First-principles data

| Formula | Space group | Case | Functional | Density of states within about 0.2 eV of the Fermi level [states/eV per atom] |
|---|---|---|---|---|
| Ir₂ZnSi₂(0001) surface | #164 | 16.5-Å-thick slab | WC | 0.350 |